CdS in P6₃mc, #186
functional: PBEsol
remark: doubtful
static dielectric constant: 9.7
expt.: CdS (hexagonal, P63mc): static permittivity = 9.1 (298 K)

MgCdTe₂ in I-42d, #122
functional: PBEsol
static dielectric constant: 9.5

Li2SrGeS4 in I-42m, -0.8% biaxial strain in the (001) plane
functional: LDA
static dielectric constant: 9.3

willemite-II Si₃N₄
functional: PBEsol
static dielectric constant: 9.6
expt.: Si3N4 (phase not stated): static permittivity = 7.5 (300 K)

15R-SiC, (0001) plane strained biaxially by +0.5%
functional: PBEsol
static dielectric constant: 10.7
expt.: unstrained SiC (15R, R3m): static permittivity = 9.7 (in the basal plane)

CaCl₂ in Pnnm, #58, in the CaBr₂ lattice
functional: PBEsol
static dielectric constant: 9.7
expt.: unstrained CaCl2 (deformed rutile, Pnnm): static permittivity = 10.5

cristobalite-type BPO4 in I-4, -3% biaxial strain in the (001) plane
functional: PBE
static dielectric constant: 5.0

cubic SrF₂, (110) plane strained biaxially by +1%, remaining dimensions unchanged
functional: r2SCAN
static dielectric constant: 7.0
expt.: unstrained SrF2 (Fm-3m): static permittivity = 6.5 (300 K, 500 Hz to 100 GHz)

wurtzite LiF in P6₃mc, #186, (11-20) plane strained biaxially by +2%, remaining dimensions unchanged
functional: PBEsol
static dielectric constant: 4.6
expt.: unstrained LiF (NaCl structure, Fm-3m): static permittivity = 9.27

wurtzite MgO, [1-100], [0001] shear strain component = +3.6%
functional: PBE
static dielectric constant: 6.1
expt.: unstrained MgO (periclase, Fm-3m): static permittivity = 9.8

MgZn2O3 in I-4m2, +1% biaxial strain in the (100) plane
functional: PBEsol
static dielectric constant: 8.5

MgCl₂ in P4₂/mnm, #136
functional: PBEsol
static dielectric constant: 7.8

WMoS₄ in Pm, #6, (001) plane strained biaxially by +2.25%
functional: PBE+D3(BJ)
static dielectric constant: 13.0

rhombohedral BaTiO₃ in R3m, #160, [0001] axis strained uniaxially by +1%
functional: PBE
static dielectric constant: 28.7
expt.: unstrained BaTiO3 (trigonal perovskite, R3m): static permittivity = 500 (173 to 203 K, approximate, below 100 MHz)

rock-salt BaSe in Fm-3m, #225
functional: LDA
static dielectric constant: 13.5
expt.: static permittivity = 10.7

Ga2O3 in C2/c, on the lattice of Al2O3
functional: PBEsol
static dielectric constant: 7.3
expt.: unstrained Ga2O3 (C2/m): static permittivity = 10.2 (approximate value)